1. monoclinic ordered In0.125Al0.875N (space group Cm), In-site Gd, alloy with an ordered atomic arrangement: hybrid DFT (HSE06) highest stable charge state 1 e, lowest thermodynamically stable charge state 0.00 e
2. non-crystalline SiO2 carrying 4.1 Si-CH3 terminations per nm² of surface, C atom (in C4H10Al; bonded to 2 H, C and Al; one of 2 alike) of reacted AlEt3 (split into C4H10Al (on O) and C2H5 (on Si)), adsorption density 0.69 nm⁻²: r2SCAN on r2SCAN+rVV10 geometries (remark: one small patch, and a learned potential made the glass; other products may be lower) ground-state q_Bader(C) -0.48 e, Q_Bader of C (final state, incl. core-hole charge) -1.32 e, ΔN_Bader of the adsorbate (core-hole state minus ground state, overestimates charge transfer) 0.09
3. HfF4 surface with (100) orientation, reaction Hf* + F* + H(Me2amd)(g) → Hf(Me2amd)* + HF(g) (Me2amd = N,N'-dimethylacetamidinate) at a top Hf atom (originally bonded to 6 F), 1.52 nm² supercell: RPBE//r2SCAN+rVV10 (remark: not checked against measurements) reaction energy for uptake of the ligand 0.61 eV
4. the gas-phase protolysis MoO2Br2 + HN(CH3)2 → MoO2(N(CH3)2)Br + HBr: transition-state theory with Eckart tunneling on ωB97M-V//ωB97X-D3(BJ) (remark: this method missed its lab check on rates) log₁₀ reaction probability per collision (100 °C, high-pressure limit) -10.6, log₁₀ reaction probability per collision (200 °C, high-pressure limit) -9.5, log₁₀ reaction probability per collision (300 °C, high-pressure limit) -8.7, log₁₀ reaction probability per collision (400 °C, high-pressure limit) -8.2
5. α-tin monoxide (space group P4/nmm), Zn interstitial defect: hybrid DFT (HSE06) shortest Zn–Sn separation, defect charge +2 2.51 angstrom
6. α-alumina (space group R-3c), O-site P, charge 0, spin 1/2, about C2 symmetry, nucleus: O with 4 Al at 1.87 to 1.98 Å, 2.76 Å from the atom with the most spin, mean of 2 alike: PBEsol on HSE06 geometries Fermi contact hyperfine coupling a_iso of ¹⁷O -40.7 MHz, A_dip(¹⁷O) (A∥ = A_iso + 2A_dip) -9.46 MHz, ¹⁷O quadrupolar coupling constant CQ 1.93 MHz, local spin population from Voronoi analysis 0.069 electrons
7. trigonal tellurium, Mo interstitial defect: DD-RSH-CAM (remark: an unsure finite-size correction; a lower state may be missing; spin-orbit coupling matters here, and is left out; less sure for a partly filled d or f shell; a charge may not be stable; this method missed its lab check) (2+/1+) CTL above the VBM 0.16 eV, (2+/1+) CTL below the CBM 0.29 eV, (1+/0) CTL above the VBM 0.30 eV, (1+/0) CTL below the CBM 0.14 eV
8. CHF3(ads) on Rh(111): detailed balance with unit sticking on r2SCAN+rVV10//rev-vdW-DF2 (remark: the same calculation in rev-vdW-DF2 missed its lab check on binding energies; the slab's lower magnetic state isn't used) log10 of the thermal desorption rate constant k_des in s⁻¹ at 200 °C 12.3, log10 of the thermal desorption rate constant k_des in s⁻¹ at 300 °C 12.6, log10 of the thermal desorption rate constant k_des in s⁻¹ at 400 °C 12.8
9. gallium nitride (GaN), Ga-site Ru, total magnetic moment 1 μB for q = 0 and 2 μB for q = -1, metastable configuration at q = -1: hybrid DFT (HSE06) total mass-weighted distortion ΔQ (0/-1) 1.41 amu^½ Å, maximum atomic displacement between charge states 0 and -1 0.17 angstrom
10. Si–Ge bond cleavage in Si(GeH3)3-GeH3 (a cluster model of SiGe) by HF in aqueous solution, microsolvated by 3 extra waters, 1 mol/L etchant, associative route: ωB97M-V/C-PCM//B3LYP-D4 (remark: this method missed its lab check; rough, as its top isn't a saddle; ωB97M-V's barriers for Ge and SiGe are far above those from measured etch rates) Gibbs free energy barrier at 25 °C (largest rise from the reactants or any preceding minimum) 143.8 kJ/mol, decadic logarithm of the Eyring–Polanyi rate per bond in s⁻¹ at 25 °C with etchant at 1 mol dm⁻³ -12.4
11. LiF bulk (space group Fm-3m), etch reaction LiF(s) + PMe3(g) → LiF(PMe3)(g): rev-vdW-DF2//r2SCAN+rVV10 (remark: only r2SCAN+rVV10 has a lab check's verdict) ΔE_rxn per atom removed (overall reaction) 2.06 eV
12. amorphous indium gallium zinc oxide with an atomic ratio of In:Ga:Zn = 1:2:1, Ga atom (bonded to 4 O; 3.79 Å from the defect) at an O vacancy holding one H (charge -1; as H on metal; the missing O was bonded to 3 Ga; nearest metals Ga at 1.4 Å, Zn at 2.0 Å, Ga at 2.3 Å, Zn at 3.0 Å and Ga at 3.2 Å): DFT (r2SCAN) (remark: such values missed their lab check; a learned potential made the glass; metals trap two of the electrons, and in HSE06 such forms are almost never as stable as charge +1; the sign means little, as η is near 1) nuclear quadrupole coupling constant C_Q of ⁷¹Ga -10.4 MHz, electric field gradient asymmetry parameter 0.97